Computed values

ferruccite (NaBF4) (Cmcm), (001) surface, 6.9 Å film; HSE06@PBE; E_vac − E_VBM: 11.10 eV